DFT results

When Cu_Ga in GaP (gallium(III) phosphide) (charge -1, spin 1/2, about C1 symmetry, nucleus: Ga with 4 P at 2.34 to 2.37 Å, 3.87 Å from the atom with the most spin) is calculated with PBEsol on HSE06 geometries, the local spin population from Voronoi analysis is 0.002 electrons. When a nearest-neighbor N_O–Sn_Ga pair in β-gallia (C2/m, #12) (charge +1, spin 1/2, on the Ga site with 6 O at a mean 2.00 Å and the O site with 3 Ga at a mean 1.87 Å, about Cs symmetry, nucleus: Sn with 5 O at 2.03 to 2.11 Å and 1 N at 2.05 Å, part of the defect, 2.05 Å from the atom with the most spin) is calculated with r2SCAN on HSE06 geometries, the local spin population from Voronoi analysis is -0.004 electrons. When a nearest-neighbor Mg_Hf–Cu_i pair in monoclinic hafnium dioxide (P2_1/c, #14) (charge +2, spin 1/2, about C1 symmetry, nucleus: Hf with 7 O at 2.06 to 2.18 Å, 2.17 Å from the atom with the most spin) is calculated with DD-PBE0 on HSE06 geometries, the local spin population from Voronoi analysis is -0.011 electrons. We ran r2SCAN on HSE06 geometries on Co_Si in zinc blende Si0.5Ge0.5 (an ordered alloy, charge 0, spin 1/2, about C3v symmetry, nucleus: Si with 4 Ge at 2.39 to 2.40 Å, 7.84 Å from the atom with the most spin, mean of 3 alike) (remark: may be spin-contaminated) and found that its local spin population from Voronoi analysis is 0.005 electrons. When a nearest-neighbor Ti_Hf–V_O pair in hafnon (hafnium orthosilicate) (charge -1, spin 1/2, about Cs symmetry, nucleus: Si with 3 O at 1.68 to 1.69 Å, 3.37 Å from the atom with the most spin) is calculated with PBEsol on HSE06 geometries, the local spin population from Voronoi analysis is -0.013 electrons. When Pt_Ge in Ge (germanium) (at the measured lattice, charge -1, spin 1/2, about Cs symmetry, nucleus: Ge with 4 Ge at 2.44 to 2.46 Å, 3.87 Å from the atom with the most spin, mean of 2 alike) is calculated with PBEsol on HSE06 geometries (remark: not a gapped ground state in this method; sensitive to the k-mesh), the local spin population from Voronoi analysis is 0.012 electrons. We ran PBEsol on HSE06 geometries on Pt on Si's site next to interstitial Li in diamond cubic Si (Fd-3m) (charge 0, spin 1/2, about C1 symmetry, nucleus: Si with 4 Si at 2.35 to 2.36 Å, 5.96 Å from the atom with the most spin, mean of 2 alike) (remark: the ground state is unsure) and found that its local spin population from Voronoi analysis is 0.030 electrons. We ran HSE06 on Y on La's site next to Y on La's site in hexagonal La2O3 (P-3m1) (charge +1, spin 1/2, about Cs symmetry, nucleus: La with 7 O at 2.36 to 2.69 Å, 2.64 Å from the atom with the most spin) and found that its local spin population from Voronoi analysis is -0.006 electrons, its p-orbital spin population in the atom's PAW sphere is -0.001 electrons, its integrated d spin density inside the atomic PAW sphere is -0.002 electrons and its f-orbital spin population in the atom's PAW sphere is -0.001 electrons. When Hg_Si in 4H-carborundum (P6_3mc, #186) (4H polytype, charge +1, spin 3/2, on the hexagonal site of Si, about C3v symmetry, nucleus: Si with 4 C at 1.86 to 1.89 Å, 1.86 Å from the atom with the most spin, mean of 6 alike) is calculated with r2SCAN on HSE06 geometries, the local spin population from Voronoi analysis is 0.008 electrons. We ran HSE06 on a nearest-neighbor Ta_Sn–Zn_Sn pair in rutile stannic oxide (P4_2/mnm, #136) (charge +1, spin 1, about C1 symmetry, nucleus: Sn with 6 O at 2.01 to 2.15 Å, 2.15 Å from the atom with the most spin, mean of 2 alike) and found that its local spin population from Voronoi analysis is -0.006 electrons, its local s-channel spin population (PAW-sphere projection) is -0.004 electrons, its p-orbital spin population in the atom's PAW sphere is -0.007 electrons, its integrated d spin density inside the atomic PAW sphere is -0.002 electrons and its f-orbital spin population in the atom's PAW sphere is 0.001 electrons. When a nearest-neighbor Mg_Ga–P_N pair in GaN (gallium(III) nitride) (charge 0, spin 1/2, about C3v symmetry, nucleus: P with 3 Ga at 2.23 Å and 1 Mg at 2.49 Å, part of the defect and with the most spin) is calculated with DD-PBE0 on HSE06 geometries, the local spin population from Voronoi analysis is 0.527 electrons. We ran r2SCAN on HSE06 geometries on a nearest-neighbor Hf_Si–Hf_Si pair in β-trisilicon tetranitride (P6_3/m, #176) (charge -1, spin 1/2, about C1 symmetry, nucleus: Si with 4 N at 1.68 to 1.74 Å, 3.24 Å from the atom with the most spin) and found that its local spin population from Voronoi analysis is 0.001 electrons. When a nearest-neighbor F_O–Hf_Y pair in cubic yttrium(III) oxide (charge -2, spin 1, on the Y site with 6 O at a mean 2.28 Å, about C1 symmetry, nucleus: Y with 5 O at 2.26 to 2.34 Å and 1 F at 2.32 Å, 3.69 Å from the atom with the most spin) is calculated with r2SCAN on HSE06 geometries, the local spin population from Voronoi analysis is 0.054 electrons. We ran HSE06 on a nearest-neighbor Si_Hf–W_Hf pair in ordered Hf0.5Zr0.5O2 (Pc, #7) (polar orthorhombic phase, Hf and Zr in alternate (001) planes, charge -1, spin 3/2, about C1 symmetry, nucleus: Zr with 7 O at 2.06 to 2.30 Å, 3.34 Å from the atom with the most spin) and found that its local spin population from Voronoi analysis is 0.012 electrons, its local s-channel spin population (PAW-sphere projection) is 0.004 electrons and its integrated d spin density inside the atomic PAW sphere is 0.009 electrons. We ran PBEsol on HSE06 geometries on a nearest-neighbor V_Al–H_i pair in theta-aluminium oxide (C2/m, #12) (charge -1, spin 1/2, on the Al site with 4 O at a mean 1.77 Å, about Cs symmetry, nucleus: Al with 4 O at 1.73 to 1.79 Å, 3.19 Å from the atom with the most spin) and found that its local spin population from Voronoi analysis is -0.001 electrons. We ran r2SCAN on HSE06 geometries on a nearest-neighbor La_Zr–N_O pair in monoclinic zirconium oxide (charge +1, spin 1/2, on the O site with 3 Zr at a mean 2.09 Å, about C1 symmetry, nucleus: La with 6 O at 2.24 to 2.44 Å and 1 N at 2.94 Å, part of the defect, 2.94 Å from the atom with the most spin) and found that its local spin population from Voronoi analysis is 0.000 electrons. When a nearest-neighbor Mg_Ga–V_As pair in GaAs (gallium(III) arsenide) (charge +1, spin 1/2, about C3v symmetry, nucleus: As with 4 Ga at 2.44 to 2.47 Å, 6.01 Å from the atom with the most spin, mean of 3 alike) is calculated with HSE06 (remark: this charge is never the stable one; not fully relaxed), the local spin population from Voronoi analysis is 0.007 electrons and the p-orbital spin population in the atom's PAW sphere is 0.004 electrons. When Cr_C in cubic diamond (carbon) (charge 0, spin 1, about Td symmetry, nucleus: C with 4 C at 1.50 to 1.56 Å, 2.57 Å from the atom with the most spin, mean of 12 alike) is calculated with r2SCAN on HSE06 geometries, the local spin population from Voronoi analysis is 0.018 electrons. We ran r2SCAN on HSE06 geometries on a nearest-neighbor F_O–F_O pair in rutile titania (charge 0, spin 1, about C2 symmetry, nucleus: F with 3 Ti at 2.12 to 2.14 Å, part of the defect, 4.06 Å from the atom with the most spin, mean of 2 alike) and found that its local spin population from Voronoi analysis is 0.000 electrons. We ran PBEsol on HSE06 geometries on a nearest-neighbor Hf_Si–S_O pair in alpha-quartz silicon dioxide (P3_221, #154) (charge -1, spin 1/2, about C1 symmetry, nucleus: Si with 3 O at 1.64 to 1.66 Å and 1 S at 2.06 Å, 3.03 Å from the atom with the most spin) (remark: this charge is never the stable one) and found that its local spin population from Voronoi analysis is 0.186 electrons. When a nearest-neighbor Mg_Al–Y_Al pair in AlN (aluminium nitride) (charge 0, spin 1/2, about Cs symmetry, nucleus: Y with 5 N at 2.14 to 2.81 Å, part of the defect, 2.17 Å from the atom with the most spin) is calculated with DD-PBE0 on HSE06 geometries, the local spin population from Voronoi analysis is 0.049 electrons. When Tc_Ge in tetragonal germanium oxide (charge 0, spin 3/2, about D2h symmetry, nucleus: Tc with 6 O at 1.97 to 1.98 Å, part of the defect and with the most spin) is calculated with HSE06, the local spin population from Voronoi analysis is 2.379 electrons, the local s-channel spin population (PAW-sphere projection) is 0.011 electrons, the p-orbital spin population in the atom's PAW sphere is 0.008 electrons, the integrated d spin density inside the atomic PAW sphere is 2.287 electrons and the f-orbital spin population in the atom's PAW sphere is 0.002 electrons.